Simulation summary

Formula & Symmetry & Case & Method & Result & observed \\
\hline
Ge$_{3}$N$_{4}$ & I$\bar{4}$3d & - & GGA-PBEsol & ρ 5.76 g/cc & Ge3N4 (hexagonal): density 5.25 g/cm³ (powder, 298 K) \\
AlNi$_{2}$Si & P2$_{1}$ & - & r²SCAN & ρ 6.25 g/cc; energy relative to the most stable decomposition products 12 meV/atom; atomization energy per atom 4.96 eV atom⁻¹; density of states at the Fermi energy 0.36 per eV per atom & - \\
GaH$_{5}$KLi & R3 & - & GGA-PBE & ρ 1.57 g/cc; energy relative to the most stable decomposition products 107 meV/atom; atomization energy per atom 2.19 eV atom⁻¹ & - \\
MgCo6P4 & P-6m2 & - & r²SCAN & ρ 6.79 g/cc; atomization energy per atom 4.50 eV atom⁻¹; density of states at the Fermi energy 0.40 per eV per atom & - \\
In$_{2}$LiY & Cmcm & - & GGA-PBEsol & ρ 6.05 g/cc; density of states at the Fermi energy 0.37 per eV per atom & - \\
YC$_{2}$H & Cmcm & - & r²SCAN & ρ 4.68 g/cc; atomization energy per atom 5.55 eV atom⁻¹; density of states at the Fermi energy 0.057 per eV per atom & - \\
LuTc2 & P63/mmc & - & r²SCAN & ρ 11.65 g/cc; energy relative to the most stable decomposition products -143 meV/atom; atomization energy per atom 5.90 eV atom⁻¹; density of states at the Fermi energy 1.08 per eV per atom & - \\
B$_{2}$O$_{6}$RbSb & Pmn2$_{1}$ & - & r²SCAN & ρ 4.04 g/cc; energy relative to the most stable decomposition products 25 meV/atom; atomization energy per atom 5.46 eV atom⁻¹ & - \\
NaSnAs & Pca21 & - & r²SCAN & ρ 4.62 g/cc; energy relative to the most stable decomposition products 84 meV/atom; atomization energy per atom 2.74 eV atom⁻¹ & - \\
Ag$_{7}$Ca$_{3}$Ga$_{2}$ & C2/m & non-spin-polarized & r²SCAN & ρ 6.80 g/cc; atomization energy per atom 2.95 eV atom⁻¹; density of states at the Fermi energy 0.421 per eV per atom & - \\
La2O2(SO4) & C2/c & - & r²SCAN & ρ 5.44 g/cc; energy relative to the most stable decomposition products -121 meV/atom; atomization energy per atom 6.05 eV atom⁻¹ & density 5.56 g/cm³ (directly measured density, not X-ray) \\
FH$_{2}$Li$_{3}$Pd$_{2}$ & I4/mmm & - & r²SCAN & ρ 5.45 g/cc; energy relative to the most stable decomposition products 101 meV/atom; atomization energy per atom 3.31 eV atom⁻¹; density of states at the Fermi energy 0.34 per eV per atom & - \\
AlCOSc & R$\bar{3}$m & - & GGA-PBEsol & ρ 3.61 g/cc & - \\
Na$_{3}$NbO$_{4}$ & R3m & - & r²SCAN & ρ 3.45 g/cc; energy relative to the most stable decomposition products 142 meV/atom; atomization energy per atom 4.92 eV atom⁻¹ & Na3NbO4 (cubic): density 3.83 g/cm³ \\
AsCaHMn & R$\bar{3}$m & - & r²SCAN & ρ 3.77 g/cc; energy relative to the most stable decomposition products 83 meV/atom; atomization energy per atom 3.41 eV atom⁻¹ & - \\
PRhS & Pmn2$_{1}$ & - & r²SCAN & ρ 5.90 g/cc; energy relative to the most stable decomposition products 39 meV/atom; atomization energy per atom 4.76 eV atom⁻¹ & PRhS (pyrite type): density 6.14 g/cm³ (298 K, X-ray density) \\
H$_{5}$MoO$_{9}$TeTl$_{3}$ & P1 & - & r2SCAN+rVV10 & ρ 5.95 g/cc; energy relative to the most stable decomposition products 34 meV/atom; atomization energy per atom 4.04 eV atom⁻¹ & - \\
FGa & P4/nmm & - & r2SCAN+rVV10 & ρ 4.86 g/cc; atomization energy per atom 3.61 eV atom⁻¹; density of states at the Fermi energy 0.051 per eV per atom & - \\
BiCuK$_{2}$ & Amm2 & - & r2SCAN+rVV10 & ρ 4.39 g/cc; atomization energy per atom 2.42 eV atom⁻¹ & - \\
SnWO4 & P21/c & - & r²SCAN & ρ 6.94 g/cc; energy relative to the most stable decomposition products 26 meV/atom; atomization energy per atom 5.76 eV atom⁻¹ & - \\
AsGa$_{2}$Se$_{2}$Si & P3m1 & - & r2SCAN+rVV10 & ρ 4.63 g/cc; energy relative to the most stable decomposition products 19 meV/atom; atomization energy per atom 3.70 eV atom⁻¹ & - \\
HgS$_{2}$Ta & P$\bar{6}$m2 & - & r²SCAN & ρ 8.27 g/cc; energy relative to the most stable decomposition products 27 meV/atom; atomization energy per atom 4.48 eV atom⁻¹; density of states at the Fermi energy 0.58 per eV per atom & - \\
BiSbTh & I4/mmm & - & r²SCAN & ρ 9.96 g/cc; energy relative to the most stable decomposition products 27 meV/atom; atomization energy per atom 4.39 eV atom⁻¹; density of states at the Fermi energy 0.29 per eV per atom & - \\
Au$_{2}$Nb$_{3}$ & I4/mmm & - & r²SCAN & ρ 12.63 g/cc; energy relative to the most stable decomposition products -33 meV/atom; atomization energy per atom 5.42 eV atom⁻¹; density of states at the Fermi energy 0.68 per eV per atom & - \\
Na16In4S7 & Cmmm & - & r2SCAN+rVV10 & ρ 2.77 g/cc; energy relative to the most stable decomposition products 24 meV/atom; atomization energy per atom 2.87 eV atom⁻¹; density of states at the Fermi energy 0.07 per eV per atom & - \\
AsCd & Pbca & - & r2SCAN+D4 & ρ 6.59 g/cc; energy relative to the most stable decomposition products 2 meV/atom & density 6.63 g/cm³ (orthorhombic) \\
2H-CdI$_{2}$ & P$\bar{3}$m1 & - & r²SCAN & ρ 5.30 g/cc; energy relative to the most stable decomposition products -79 meV/atom; atomization energy per atom 1.92 eV atom⁻¹ & density 5.67 g/cm³ (α (C6)), cohesive energy 126 kcal/mol (CdI2 type) \\
SrSmO(BO3) & Amm2 & - & GGA-PBEsol & ρ 5.36 g/cc & - \\
Ba3SbI3 & Pmmm & - & r2SCAN+rVV10 & ρ 4.46 g/cc; energy relative to the most stable decomposition products 23 meV/atom; atomization energy per atom 3.81 eV atom⁻¹ & - \\
AlF$_{4}$Rb & Ima2 & - & r²SCAN & ρ 3.58 g/cc; energy relative to the most stable decomposition products 8 meV/atom; atomization energy per atom 4.95 eV atom⁻¹ & - \\
LiO$_{6}$SbSr$_{3}$ & R$\bar{3}$c & - & r²SCAN & ρ 5.23 g/cc; energy relative to the most stable decomposition products -52 meV/atom; atomization energy per atom 5.03 eV atom⁻¹ & - \\
BiLaNb$_{2}$O$_{8}$ & C2 & - & GGA-PBEsol & ρ 6.90 g/cc & - \\